Compound & System & Method & Remark & Result \\
\hline
combined attack of HF and H3O⁺ on a Ga(OH)F(H2O)-OGa(OH)2(H2O) cluster representing Ga2O3 with Ga–O bond rupture in aqueous medium & route starting with metal binding of the new group, in 1 M pre-associated etchant with 3 extra explicit solvent waters & ωB97M-V/C-PCM//B3LYP-D4 & this method missed its lab check; includes the metal's uptake of water; the metal may hold too few waters; forms with a further bridge, which can be much lower, were left out & Gibbs energy of the reactant complex relative to the separated reactants (25 °C) -61.7 kJ/mol; Gibbs energy of the first transition state relative to the separated reactants (Ga-F forms, 25 °C) -57.3 kJ/mol; Gibbs energy of the first intermediate relative to the separated reactants (with the bond whole and a new group other than water on the metal, 25 °C) -92.6 kJ/mol; Gibbs energy of the second transition state relative to the separated reactants (H transfer, 25 °C) -49.7 kJ/mol; Gibbs energy of the second intermediate relative to the separated reactants (with the bond whole and a new group other than water on the metal, 25 °C) -41.6 kJ/mol; Gibbs energy of the third transition state relative to the separated reactants (Ga-O breaks, 25 °C) -44.9 kJ/mol \\
dimer-reconstructed Si(100)-(2×1) surface with each dimer atom capped by one Cl & etch step (*Ge)2(*GeCl)SiCl + Cl(g) → (*Ge)(*GeCl)SiCl2 + *Ge• (Cl• breaking the Si-Ge back bond, from the Si side; Ge in place of three of the site's Si neighbours), lateral cell area of 1.18 nm² & r²SCAN+rVV10 & a structure isn't fully relaxed; its electronic state is in doubt; the saddle covers only part of the step; the saddle may be that of another motion & zero-point correction to the activation barrier (from an intermediate) -0.03 eV \\
transfer of an hfac ligand from adsorbed AlH2(hfac) to the Cu(111) surface to leave adsorbed AlH2 & hfac: hexafluoroacetylacetonate & r²SCAN+rVV10//rev-vdW-DF2 & the same calculation in rev-vdW-DF2 missed its lab check; a bond is so stretched that an adsorbate may be little more than its pieces; DFT didn't follow the whole path & activation barrier from the adsorbed reactant 1.71 eV \\
the reaction cyclo[C(CH3)(NCH3)N(CH3)SiH]* → cyclo[C(CH3)(NCH3)N(CH3)Si]* + H* on Ni(111) & - & RPBE//rev-vdW-DF2 & no saddle was found on the path & energy of the proposed path's top above the adsorbed reactant 0.00 eV \\